* amorphous InGaZnO4, Ga atom (with a share of the trapped electrons; neighbours O at 1.85, 1.88 and 1.90 Å; nearest metal In at 2.62 Å; 1.63 Å from the defect) at an O vacancy (charge 0; the missing O was bonded to 1 In, 1 Ga and 1 Zn; nearest metals In at 1.6 Å, Ga at 1.6 Å, Zn at 2.7 Å, Zn at 3.1 Å and Ga at 3.4 Å): HSE06 on r2SCAN geometries (remark: such values missed their lab check; a learned potential made the glass; the sign means little, as η is near 1) C_Q(⁷¹Ga) 13.5 MHz, asymmetry parameter η of the electric field gradient tensor 0.98